Calculated properties

HSE03 predicts that Ba$_3$Mg$_3$In$_2$Ga in P-62m (+2% equibiaxial strain in (11-20)) has an average DOS within approximately ±0.2 eV of the Fermi level of 0.831 states/eV per atom, a strain energy E$_s$ of 3.264 meV per atom and an average in-plane stress (σ$_{xx}$ + σ$_{yy}$)/2 (tensile > 0) of 0.824 GPa.

SOGGA predicts that Fe$_2$Pd$_3$Pt$_2$Ni in Amm2 (uniaxial strain ε = -3% along [010]) has an average DOS within approximately ±0.2 eV of the Fermi level of 1.017 states/eV per atom, a spin polarization around the Fermi energy of -34.88 %, a max. atomic spin moment m$_s$ of 2.895 Bohr magnetons and a uniaxial tensile stress (negative in compression) of -10.04 GPa.

DFT-PBEsol gives CaZnSi in P6$_3$/mmc (-2.25% equibiaxial strain in (0001)) an average DOS within approximately ±0.2 eV of the Fermi level of 0.299 states/eV per atom, a strain energy E$_s$ of 10.70 meV per atom and an average in-plane stress (σ$_{xx}$ + σ$_{yy}$)/2 (tensile > 0) of -3.658 GPa.

DFT-PBEsol gives BaPd2Ga in R-3m (-1.5% biaxial strain in the (0001) plane) an average DOS within approximately ±0.2 eV of the Fermi level of 0.460 states/eV per atom, a Fermi-surface average of v$_F$ of 5.029 10⁵ m/s, a strain energy E$_s$ of 4.543 meV per atom and an average in-plane stress (σ$_{xx}$ + σ$_{yy}$)/2 (tensile > 0) of -2.042 GPa.

HSE12s gives Mg$_2$ZrCu in P4/mmm an average DOS within approximately ±0.2 eV of the Fermi level of 0.572 states/eV per atom and a Fermi-surface average of v$_F$ of 6.635 10⁵ m/s.

DFT-HSE06 gives LuGaSn$_2$ in P4/nmm an average DOS within approximately ±0.2 eV of the Fermi level of 0.307 states/eV per atom.

PBEsol+SOC predicts that UPSe in P4/nmm (remark: doubtful) has an average DOS within approximately ±0.2 eV of the Fermi level of 1.556 states/eV per atom, a max. atomic spin moment m$_s$ of 1.464 Bohr magnetons and a maximum absolute local orbital moment of 1.983 Bohr magnetons. When it is measured, the ordered moment is 1.4 μB (ZrSiS type, for U).

LAK gives Pt$_2$Al$_3$ in P6$_3$/mmc (at 3 gigapascals) an average DOS within approximately ±0.2 eV of the Fermi level of 0.387 states/eV per atom.